According to BEEF-vdW, Fe substituting for Ni in PtNiCu2 (space group I4/mmm) (1 in 8) (remark: doubtful: it includes the strain energy of another functional's geometry) has a substitution energy of -0.19 eV. According to r²SCAN+D3(BJ)+SOC, Ge_Al (site 1 of 2) in Al₂Ga₃BAs₆ (space group P1) (1 in 4) (remark: doubtful: it includes the strain energy of another functional's geometry) has a substitution energy of 1.87 eV. At the PET-MAD-S 1.6 (machine-learned potential) level, Zr_Sc (site 2 of 2) in AlSc₂N₃ (space group Pmmn) (1 in 16) shows a substitution energy of 0.35 eV. At the r²SCAN+SOC level, Ca_Ba in Y₂BaO₄ (space group Fd3̄m) (1 in 8) shows a substitution energy of -0.45 eV. At the MACE-MPA-0+D3(BJ) (machine-learned potential) level, I substituting for Se in MgHgZn2Se4 (space group I-42m) (1 in 16) shows a substitution energy of 0.30 eV. At the DFT (LDA) level, Cd_Al in Al₂In₃P₅ (space group C2/m) (1 in 6) (remark: doubtful: it includes the strain energy of another functional's geometry) shows a substitution energy of 1.19 eV. According to MS1, Si_Al in Al₄Au₈Ca (space group C2/m) (1 in 8) (remark: doubtful: it includes the strain energy of another functional's geometry) has a substitution energy of 1.50 eV. According to MS-PBEl, Te substituting for Sb (site 2 of 2) in Ga4As3Sb (space group Cm) (1 in 6) (remark: doubtful: it includes the strain energy of another functional's geometry) has a substitution energy of 0.20 eV.